Calculated properties

orthorhombic ordered In₀.₂₅Al₀.₇₅As (Amm2, orthorhombic), (010) biaxial strain, ε = -1% by PBE0@PBE -> calculated smallest direct gap 2.535 eV
orthorhombic intermetallic Co₃Cu₃Sn₂ (Pmm2, orthorhombic), ε = +2.4% along [100], all other strain components zero by PBEsol -> mean distance to the nearest neighbour 2.534 Å, shortest distance from Cu to its first shell of neighbours 2.479 Å, longest distance from Cu to its first shell of neighbours 2.858 Å